Computed values

With r²SCAN+rVV10, we obtain for Fm-3m TiN(100) on Fm-3m CaS(100) (remark: this method failed a lab check: work of separation) a work per unit area to separate the interface into two free surfaces of 0.570 J m⁻².
Calculations on the MgCl2(0001)/K2PtS2(011) heterojunction with r²SCAN+rVV10 with HSE06 band edges yield a valence-band offset (MgCl2 minus K2PtS2) of -5.30 eV and a conduction-band offset (MgCl2 minus K2PtS2) of -0.706 eV.
Calculations on ZrSeS on GaS with HSE06 with r²SCAN's spin-orbit shift yield a theoretical energy gap of GaS of 3.30 eV and a theoretical energy gap of ZrSeS of 1.38 eV.
Calculations on Zr(10-11) deposited on MgO(100) with r²SCAN+rVV10 yield a shortest film–substrate distance of 2.29 angstrom and a dipole potential step across the interface of 2.20 eV.
With r2SCAN, we obtain for In4GaN5 [Cmc21, #36] a bulk modulus of 149 GPa.
With r²SCAN+rVV10, we obtain for NaBr(100) deposited on AlSb(110) a work per unit area to separate the interface into two free surfaces of 0.289 J m⁻², a shortest film–substrate distance of 2.58 angstrom and a dipole potential step across the interface of -1.37 eV.
With PBEsol with HSE06's edges, we obtain for Ca4Tl3Sn [P4/mmm, #123] (partner: GaN(10-10)) a Schottky barrier E_C − E_F at the junction with GaN(10−10) (PBEsol + HSE06 band edges) of 1.30 eV and a p-type Schottky barrier height on GaN(10−10) (PBEsol with HSE06 band edges) of 1.90 eV.
With r²SCAN+rVV10 with HSE06 band edges, we obtain for the CdF2(111)/MoSe2(0001) heterojunction a valence-band offset (CdF2 minus MoSe2) of -3.76 eV and a conduction-band offset (CdF2 minus MoSe2) of 0.0619 eV.